compound, space group, system, functional, remark, result
isolated system of one neutral calcium atom and one neutral zinc atom, -, "stationary Zn atom bombarded by Ca at the stated lab energy, classical treatment, repulsive wall only, lowest state found", scalar-relativistic r²SCAN, not checked against measurements, elastic stopping cross section at 161 eV 262 eV Å²; elastic stopping cross section at 484 eV 456 eV Å²; elastic stopping cross section at 1613 eV 787 eV Å²; elastic stopping cross section at 4839 eV 1180 eV Å²
SiC, No. 216, "H_i at the Si core of the Lomer edge dislocation, Burgers vector 1/2⟨110⟩, line along ⟨110⟩, glide plane (001), core structure: 5/7 ring, one defect per 12.3 Å of line", r²SCAN, this method missed its lab check in Si; the crystal between the cell's cores is strongly sheared, "dislocation binding energy for a Fermi level 0.34 eV above the valence band maximum, positive if attractive 2.23 eV; dislocation binding energy for a Fermi level 1.66 eV above the valence band maximum, positive if attractive 1.73 eV"
"free-standing α-Al₂O₃(011̄2) slab (corundum, R3̄c) with 8 cation layers", -, "Miller indices referred to a 4.8 × 4.8 × 13.0 Å cell, 1 NH₃ adsorbed per 24 Å² surface cell on each side", LDA on r²SCAN+rVV10 geometries, not checked against measurements, "surface energy (mean of both faces, relative to the crystal and free NH3 at 0 K) 0.8 J m⁻²; ΔE vs. bulk α phase (R3̄c) + free NH₃ at 0 K 158.9 meV per cation; reaction energy per NH₃ taken up by the bare film (negative if exothermic) -1.815 eV"
the aqueous cleavage of the Si-H bond of SiH(GeH3)2-H (a cluster model of SiGe) by HF, -, "3 further explicit waters, etchant at 1 mol/L, associative path", ωB97M-V/SMD//B3LYP-D4, this method missed its lab check, "relative Gibbs energy of the pre-reactive complex (25 °C, separated reactants as zero) 28.5 kJ mol⁻¹; ΔG(separated reactants → intermediate adduct) at 25 °C 75.4 kJ mol⁻¹; G(TS2) − G(separated reactants) for the Si–H bond-breaking and H-transfer step at 25 °C 86.8 kJ mol⁻¹; relative Gibbs energy of the post-reaction complex (25 °C, separated reactants as zero) -36.2 kJ mol⁻¹"
Ru(0001)-(2×2) with 0.25 ML of O in hcp sites, -, "Si atom (in H4NSi3; bonded to H and N, and to O and 2 Ru of the surface; one of 2 alike) of reacted trisilylamine (split into H4NSi3 (on O and Ru) and 5 × H (on Ru)), θ = 0.99 nm⁻²", r²SCAN ΔSCF on r²SCAN+rVV10 geometries, "its lab check passed, but had no case like this; other products may be lower", Fermi-referenced Si 2p3/2 XPS binding energy calibrated to a single measured peak 100.98 eV
amorphous In-Ga-Zn oxide (In:Ga:Zn = 1:3:6), -, "Ga atom (bonded to 4 O; 3.28 Å from the defect) at interstitial H (charge -1; as a hydroxyl; nearest metals Zn at 2.5 Å, Zn at 2.6 Å, In at 2.7 Å, Ga at 3.0 Å and Zn at 3.0 Å)", LAK on r²SCAN geometries, "such values missed their lab check; a learned potential made the glass; it may ionize in a larger cell; metals trap two of the electrons, and in HSE06 such forms are almost never as stable as charge +1; includes a lasting rearrangement of the glass", ⁷¹Ga quadrupole coupling C_Q (eQV_zz/h) 19.1 MHz
an isolated pair of neutral Mg and Ti atoms, -, "lowest electronic state found, head-on collision, by centre-of-mass energy", scalar-relativistic LDA, not checked against measurements, distance of closest approach r0 at E = 1000 eV 0.4183 angstrom; distance of closest approach r0 at E = 3000 eV 0.2633 angstrom
"substrate-free Hf₀.₅Zr₀.₅O₂ film with a thickness of 5 cation layers, cut parallel to the (111) plane of the polar Pca21 crystal", -, "polar axis c, Hf and Zr in alternate planes, with 1 × (3 O replaced by 2 N) on each face per 45 Å² cell", r²SCAN on r²SCAN+rVV10 geometries, not checked against measurements; includes the effect of the field from its faces' net charge, "surface excess energy per unit area, averaged over the top and bottom surfaces and referenced to the crystal and free NH₃ and H₂O at 0 K 3.161 J m⁻²; E_rel w.r.t. bulk monoclinic P21/c, NH₃(g) and H₂O(g) at 0 K 950.1 meV per cation; substitution energy relative to the bare film per 3 O replaced with 2 N, with NH₃ as reactant and H₂O as product (negative if favourable) 4.950 eV"
diamond cubic Si, Fd-3m, "Ge on Si's site next to interstitial H, charge -1, atom: Ge with 4 Si at 2.41 to 2.58 Å, part of the defect", r²SCAN ΔSCF, such values missed their lab check; one k-point can split like atoms by about 0.3 eV, Ge 2p binding energy minus that of germanium substituting for silicon in charge state 0 -0.74 eV; Ge 2p initial-state CLS vs. Ge_Si (q = 0) -0.67 eV; core-hole screening contribution to the Ge 2p binding-energy shift with respect to substitutional Ge_Si with charge 0 -0.07 eV
step in which adsorbed NH₃ and adsorbed O react to give adsorbed NH₂ and adsorbed OH on W(110), -, -, harmonic transition-state theory on r²SCAN+rVV10//rev-vdW-DF2, the same calculation in rev-vdW-DF2 missed its lab check on barriers; a lower minimum lies just before the saddle, "log10 of the forward rate coefficient in s⁻¹ per surface site at 200 °C, for unit coverages of the reactants 2.4; log10 of the forward rate coefficient in s⁻¹ per surface site at 300 °C, for unit coverages of the reactants 4.1; log10 of the forward rate coefficient in s⁻¹ per surface site at 400 °C, for unit coverages of the reactants 5.3"
gas-phase dissociation NiH(acac) → Ni(acac) + H, -, acac: acetylacetonato, r²SCAN-D4//ωB97X-D3(BJ), not checked against measurements, bond dissociation energy (BDE) at 0 K 2.53 eV
gas-phase reaction Fe(CO)4(N2) → Fe(CO)4 + N2, -, -, ωB97M(2)//PBE0-D3(BJ), this method missed its lab check; far from the other functionals; a ground state's spin is unsure, bond-breaking enthalpy at 298 K 133.2 kJ mol⁻¹